monoclinic In₃Sb₂As in P2₁, neutral missing As atom (V_As), 24-atom cell, chemical potentials of the pure elements by r²SCAN+SOC (remark: doubtful: it includes the strain energy of another functional's geometry) => defect formation energy 2.78 eV
orthorhombic zinc germanium nitride, (1 0 0) facet, 5.4 Å thick film by HSE06@PBE => ionization energy 6.57 eV